* SnScSbTe4, nanosheet: GGA-PBE formation energy -0.53 eV/atom